Simulation summary

formula & space group & case & method & remark & result \\
\hline
MgAg$_3$ & P6$_3$/mmc & - & PET-OMat-S (machine-learned potential) & without LO-TO splitting & highest phonon wavenumber at q = 0 (without LO–TO splitting) 203 cm^-1 \\
Sc$_2$AlN$_3$ & I4/mmm & uniaxial strain ε = +2% along [110] & PBE & - & lattice parameter a 3.151 Å; lattice constant c 13.00 Å; ρ 4.090 g cm⁻³; average nearest-neighbor distance 2.091 Å; shortest N nearest-neighbour distance 2.069 Å; longest N bond length in the first coordination shell 2.317 Å \\
CdHgBr$_4$ & - & nanosheet, same cell size and shape as CdHgCl$_4$ & HSE06 & - & IP 7.70 eV \\
Co$_2$AgCu$_3$ & Pm & - & MACE-MPA-0 (machine-learned potential) & - & volume 12.7 Å^3/atom \\
α-Sn & Fd-3m & - & LDA (VWN) & doubtful & average DOS within approximately ±0.2 eV of the Fermi level 0.080 states/eV per atom \\
Cu$_5$NiSn$_2$ & Amm2 & -3% equibiaxial strain in (010) & r²SCAN & - & longest Cu bond length in the first coordination shell 3.073 Å; ε$_⊥$ (normal to the (010) plane) 4.516 % \\
Sn$_2$SeTe$_3$ & P3m1 & - & PBE+D3(BJ) & - & volume 29.4 Å^3/atom \\
CoB & Pnma & uniaxial strain ε = -2.4% along [010] & PBEsol & doubtful & average DOS within approximately ±0.2 eV of the Fermi level 0.271 states/eV per atom \\
In$_2$Al$_2$S$_5$O & C2 & uniaxial strain ε = +2% along [100] & r²SCAN & - & conduction-band effective mass 0.18 mₑ \\
CdZnTe$_2$ & P$\bar{4}$m2 & uniaxial strain ε = -1% along [100] & bond-order (force field) & - & E(ε) − E(0) 0.375 meV per atom; uniaxial stress (tension positive) -0.395 GPa \\
W$_2$Mo$_2$S$_3$Se$_5$ & P3m1 & at 6 gigapascals & PBE+D3(BJ) & without LO-TO splitting & highest phonon wavenumber at q = 0 (without LO–TO splitting) 451 cm^-1 \\
MgSnN$_2$ & P$\bar{4}$m2 & - & PET-OMat-S (machine-learned potential) & - & volume 14.3 Å^3/atom \\
Be$_3$CS & P3m1 & -1.2% equibiaxial strain in (0001) & GW (G0W0@PBE) & - & computed electronic band gap 2.14 eV \\
TaVO$_5$ & Pm & same cell size and shape as TaNbO$_5$ & r²SCAN & - & computed minimum direct band gap 1.130 eV \\
TaTi$_4$C$_5$ & I4/mmm & -0.8% equibiaxial strain in (100) & PET-MAD-S 1.6 (machine-learned potential) & - & E(ε) − E(0) 2.254 meV per atom; mean in-plane normal stress in the tension-positive convention -4.356 GPa \\
PdPBr & P212121 & -1.5% biaxial strain in the (100) plane, other dimensions held & PBE & - & E(ε) − E(0) 3.198 meV per atom; mean in-plane normal stress in the tension-positive convention -1.597 GPa \\